r²SCAN+SOC gives Ti3HfAl8 (P3m1, no. 156) a density of states within about 0.4 eV of the Fermi energy of 0.409 states/eV per atom.
HSE06 gives V3PtS3Se5 (P3m1) (on the lattice of Sn3PtS3Se5) a density of states within about 0.4 eV of the Fermi energy of 0.365 states/eV per atom, an electron spin polarization in an energy window around EF of 66.63 % and a largest atomic spin magnetic moment of 1.789 μ_B.
rVV10 predicts that ZrMo2S8 (C2/m) has a density of states within about 0.4 eV of the Fermi energy of 0.234 states/eV per atom, a Hill shear modulus of 19.25 GPa, a modulus of elasticity (Hill average) of 48.20 GPa and a νH of 0.252.
r²SCAN+D3(BJ) predicts that TaNbPt2S6Se2 (Cm, no. 8) (-3% biaxial strain in the (001) plane) has a density of states within about 0.4 eV of the Fermi energy of 0.349 states/eV per atom, a strain energy per atom of 12.42 meV per atom and a mean biaxial stress (tension positive) of -3.652 GPa.